First-principles data

| formula | case | functional | remark | result |
|---|---|---|---|---|
| Cu (111), bare | reaction MeSH → SMe* + H* (by S-H scission; MeSH = methanethiol), lateral cell area 0.88 nm², under 10 Pa of gas | transition-state theory on optB88-vdW//r2SCAN+rVV10 | r2SCAN+rVV10 missed its lab check on sticking probabilities; assumes that the H is carried off | log10 of the net rate per site in s⁻¹, ignoring competing reactions (150 °C) 3.6; log10 of the net rate per site in s⁻¹, ignoring competing reactions (250 °C) 3.2; log10 of the net rate per site in s⁻¹, ignoring competing reactions (350 °C) 2.9; log10 of the net rate per site in s⁻¹, ignoring competing reactions (450 °C) 2.8 |
| a-TiO2 slab with 4.1 surface OH per nm² | reaction Ru(C6H6)(chd) → Ru(C6H6)* + chd (Ru(C6H6)(chd) = (benzene)(1,3-cyclohexadiene)ruthenium), lateral cell area 1.46 nm², under 10 Pa of gas | transition-state theory on rev-vdW-DF2//r2SCAN+rVV10 | this method missed its lab check on sticking probabilities; a higher saddle may lie on the way; a lower path may exist; an upper limit; its electronic state is in doubt; one patch of a glass that a learned potential made; other bonds change too; with estimated vibrations | log10 of the net rate per site in s⁻¹, ignoring competing reactions (150 °C) -17.5; log10 of the net rate per site in s⁻¹, ignoring competing reactions (250 °C) -13.7; log10 of the net rate per site in s⁻¹, ignoring competing reactions (350 °C) -11.2; log10 of the net rate per site in s⁻¹, ignoring competing reactions (450 °C) -9.3 |
| amorphous Al2O3 with 7.2 OH per nm² | reaction BCl3 → BCl2* + Cl*, 1.11 nm² cell, gas at 10 Pa | transition-state theory on rev-vdW-DF2//r2SCAN+rVV10 | this method missed its lab check on sticking probabilities; includes a surface proton's move; one patch of a glass that a learned potential made; other bonds change too; the product can fall back, so it assumes a further step that takes 1 s; the slab has a lower form | log10 of the net rate per site in s⁻¹, ignoring competing reactions (150 °C) -3.5; log10 of the net rate per site in s⁻¹, ignoring competing reactions (250 °C) -2.8; log10 of the net rate per site in s⁻¹, ignoring competing reactions (350 °C) -3.6; log10 of the net rate per site in s⁻¹, ignoring competing reactions (450 °C) -4.9 |
| a-SiO2 slab with 4.1 surface OH per nm² | reaction O-H* + SiH(NMe2)3 → O-SiH(NMe2)2* + HNMe2 (SiH(NMe2)3 = tris(dimethylamino)silane) at a full inhibitor layer of (dimethylamino)trimethylsilane (bound by SiMe3(NMe2) + H* → SiC3H9* + C2H7N; 2.8 per nm²), less one molecule per cell,, lateral cell area 1.45 nm², under 10 Pa of gas | transition-state theory on ωB97M-V//r2SCAN+rVV10 | not checked against measurements; a higher saddle may lie on the way; an unconfirmed saddle; one patch of a glass that a learned potential made; the by-product is still bonded; the slab has a lower form; with estimated vibrations | log10 of the net rate per site in s⁻¹, ignoring competing reactions (150 °C) -5.6; log10 of the net rate per site in s⁻¹, ignoring competing reactions (250 °C) -5.1; log10 of the net rate per site in s⁻¹, ignoring competing reactions (350 °C) -4.8 |
| clean TiN(100) | reaction aniline → C6H6N* + H* (by C-H scission, on the surface's metal atoms), lateral cell area 1.16 nm², under 10 Pa of gas | transition-state theory on r2SCAN+rVV10 | this method missed its lab check on sticking probabilities; assumes that the H is carried off | log10 of the net rate per site in s⁻¹, ignoring competing reactions (150 °C) -3.1; log10 of the net rate per site in s⁻¹, ignoring competing reactions (250 °C) -1.4; log10 of the net rate per site in s⁻¹, ignoring competing reactions (350 °C) -1.3; log10 of the net rate per site in s⁻¹, ignoring competing reactions (450 °C) -1.2 |
| W (110), bare | reaction HfCp(NMe2)3 → Hf(C5H5)(NMe2)2* + NMe2* (HfCp(NMe2)3 = (cyclopentadienyl)tris(dimethylamido)hafnium) at a full inhibitor layer of pyrrole (bound by pyrrole → C4H4N* + ½ H2; 4.7 per nm²), less one molecule per cell,, lateral cell area 1.48 nm², under 10 Pa of gas | transition-state theory on r2SCAN+rVV10 | not checked against measurements; from a constrained structure, not a true saddle; the final products' energy is unknown; the inhibitors move aside, over an unknown barrier; with estimated vibrations | log10 of the net rate per site in s⁻¹, ignoring competing reactions (150 °C) -26.5; log10 of the net rate per site in s⁻¹, ignoring competing reactions (250 °C) -22.8; log10 of the net rate per site in s⁻¹, ignoring competing reactions (350 °C) -20.3 |
| amorphous Si3N4 surface with 4.3 NH2 nm⁻² and 4.3 NH nm⁻² | reaction N-H* + MoO2Cl2 → N-MoO2Cl* + HCl at a full inhibitor layer of HCOOH (bound by HCOOH + NH2* → CHO2* + NH3; 4.3 per nm²), less one molecule per cell,, lateral cell area 1.16 nm², under 10 Pa of gas | transition-state theory on HSE06-D3(BJ)//r2SCAN+rVV10 | not checked against measurements; its edge-sharing tetrahedra may be unusually reactive; one patch of a glass that a learned potential made; the slab has a lower form; with estimated vibrations | log10 of the net rate per site in s⁻¹, ignoring competing reactions (250 °C) 1.1; log10 of the net rate per site in s⁻¹, ignoring competing reactions (400 °C) 1.0; log10 of the net rate per site in s⁻¹, ignoring competing reactions (550 °C) 0.9 |
| non-crystalline RuO2 skin on Ru(0001) carrying 3.8 OH groups per nm² (native oxide of ruthenium, modelled) | reaction O-H* + Hf(NMe2)4 → O-Hf(NMe2)3* + HNMe2 (Hf(NMe2)4 = tetrakis(dimethylamido)hafnium) at a full inhibitor layer of (dimethylamino)trimethylsilane (bound by SiMe3(NMe2) + H* → SiC3H9* + C2H7N; 2.5 per nm²), lateral cell area 1.57 nm², under 10 Pa of gas | transition-state theory on optB88-vdW//r2SCAN+rVV10 | not checked against measurements; a surface atom is drawn up, over an unknown barrier; from a constrained structure, not a true saddle; its electronic state is in doubt; one patch of a glass that a learned potential made; the separated products may be too high; the top may be a constrained point on the way into the layer; with estimated vibrations | log10 of the net rate per site in s⁻¹, ignoring competing reactions (150 °C) -8.5; log10 of the net rate per site in s⁻¹, ignoring competing reactions (250 °C) -7.9; log10 of the net rate per site in s⁻¹, ignoring competing reactions (350 °C) -7.5 |
| Ru (0001), bare | reaction HfCl4 → HfCl3* + Cl* at a full inhibitor layer of acetic acid (bound by AcOH → C2H3O2* + ½ H2; 7.6 per nm²), less one molecule per cell,, lateral cell area 1.57 nm², under 10 Pa of gas | transition-state theory on r2SCAN+rVV10 | not checked against measurements; the inhibitors move aside, over an unknown barrier; the product can fall back, so it assumes a further step that takes 1 s; with estimated vibrations | log10 of the net rate per site in s⁻¹, ignoring competing reactions (150 °C) 3.3; log10 of the net rate per site in s⁻¹, ignoring competing reactions (250 °C) 2.4; log10 of the net rate per site in s⁻¹, ignoring competing reactions (350 °C) 0.0 |
| Co(0001) slab carrying a complete H adlayer in the fcc hollows | reaction H2 → H* + H*, lateral cell area 0.84 nm², under 10 Pa of gas | transition-state theory on optB88-vdW//r2SCAN+rVV10 | r2SCAN+rVV10 missed its lab check on barriers; assumes that the H is carried off | log10 of the net rate per site in s⁻¹, ignoring competing reactions (150 °C) -14.7; log10 of the net rate per site in s⁻¹, ignoring competing reactions (250 °C) -11.4; log10 of the net rate per site in s⁻¹, ignoring competing reactions (350 °C) -9.2; log10 of the net rate per site in s⁻¹, ignoring competing reactions (450 °C) -7.5 |
| a-HfO2 slab with 6.7 surface OH per nm² | reaction HfCl4 → HfCl3* + Cl* at a full inhibitor layer of (dimethylamino)trimethylsilane (bound by SiMe3(NMe2) + H* → SiC3H9* + C2H7N; 2.5 per nm²), lateral cell area 1.19 nm², under 10 Pa of gas | transition-state theory on HSE06-D3(BJ)//r2SCAN+rVV10 | not checked against measurements; a higher saddle may lie on the way; from a constrained structure, not a true saddle; one patch of a glass that a learned potential made; the product can fall back, so it assumes a further step that takes 1 s; with estimated vibrations | log10 of the net rate per site in s⁻¹, ignoring competing reactions (150 °C) 2.7; log10 of the net rate per site in s⁻¹, ignoring competing reactions (250 °C) 1.9; log10 of the net rate per site in s⁻¹, ignoring competing reactions (350 °C) -0.4 |
| Mo (110), bare | reaction Mo-[C3H7Si]* + MoO2Cl2 → Mo-MoOCl2(O[C3H7Si])* at a full inhibitor layer of trichloro(propyl)silane (bound by Si(nPr)Cl3 → SiC3H7* + 3 Cl*; 2.0 per nm²), lateral cell area 1.54 nm², under 10 Pa of gas | transition-state theory on rev-vdW-DF2//r2SCAN+rVV10 | not checked against measurements; from a constrained structure, not a true saddle; the product can fall back, so it assumes a further step that takes 1 s; the top may be a constrained point on the way into the layer; with estimated vibrations | log10 of the net rate per site in s⁻¹, ignoring competing reactions (250 °C) -2.3; log10 of the net rate per site in s⁻¹, ignoring competing reactions (400 °C) -5.0; log10 of the net rate per site in s⁻¹, ignoring competing reactions (550 °C) -6.6 |
| AlN(0001), with NH2 on three in four of the top Al atoms and NH3 on the rest, carrying the product of N-H* + Mo(NtBu)2(NMe2)2 → N-Mo(NtBu)2(NMe2)* + HNMe2 | reaction Mo(NtBu)2(NMe2)* + H2 → MoH(NtBu)(NHtBu)(NMe2)*, lateral cell area 1.00 nm², under 10 Pa of gas | transition-state theory on HSE06-D3(BJ)//r2SCAN+rVV10 | not checked against measurements; the polar slab has an unscreened field; the precursor's own reaction is doubtful; the product can fall back, so it assumes a further step that takes 1 s; with estimated vibrations | log10 of the net rate per site in s⁻¹, ignoring competing reactions (150 °C) -19.4; log10 of the net rate per site in s⁻¹, ignoring competing reactions (250 °C) -17.8; log10 of the net rate per site in s⁻¹, ignoring competing reactions (350 °C) -16.8; log10 of the net rate per site in s⁻¹, ignoring competing reactions (450 °C) -16.1 |
| Cu2O(100) with 5.6 bridging OH per nm² (a model of copper's native oxide) | reaction O-[C3H9Si]* + HfCl4 → O-HfCl3* + [C3H9Si]Cl at a full inhibitor layer of (dimethylamino)trimethylsilane (bound by SiMe3(NMe2) + H* → SiC3H9* + C2H7N; 2.8 per nm²), less one molecule per cell,, 1.43 nm² cell, gas at 10 Pa | transition-state theory on r2SCAN+rVV10 | not checked against measurements; with estimated vibrations | log10 of the net rate per site in s⁻¹, ignoring competing reactions (150 °C) -11.5; log10 of the net rate per site in s⁻¹, ignoring competing reactions (250 °C) -6.8; log10 of the net rate per site in s⁻¹, ignoring competing reactions (350 °C) -3.9 |
| Si(100)-(2×1), with one H on each dimer atom | reaction TiI4 → TiI3* + I* (opening one of the surface's Si-Si bonds), 1.18 nm² cell, gas at 10 Pa | transition-state theory on r2SCAN+rVV10 | this method missed its lab check on sticking probabilities; the product can fall back, so it assumes a further step that takes 1 s; with estimated vibrations | log10 of the net rate per site in s⁻¹, ignoring competing reactions (150 °C) -22.1; log10 of the net rate per site in s⁻¹, ignoring competing reactions (250 °C) -20.6; log10 of the net rate per site in s⁻¹, ignoring competing reactions (350 °C) -19.6; log10 of the net rate per site in s⁻¹, ignoring competing reactions (450 °C) -18.9 |
| clean Si0.5Ge0.5(100)-p(2×2) with buckled dimers | reaction AsH3 → AsH2* + H*, lateral cell area 1.22 nm², under 10 Pa of gas | transition-state theory on rev-vdW-DF2//r2SCAN+rVV10 | this method missed its lab check on sticking probabilities; a by-product's leaving isn't counted; a lower path may exist; one random arrangement of the alloy; the product can fall back, so it assumes a further step that takes 1 s | log10 of the net rate per site in s⁻¹, ignoring competing reactions (150 °C) 4.4; log10 of the net rate per site in s⁻¹, ignoring competing reactions (250 °C) 2.2; log10 of the net rate per site in s⁻¹, ignoring competing reactions (350 °C) 0.0; log10 of the net rate per site in s⁻¹, ignoring competing reactions (450 °C) -1.5 |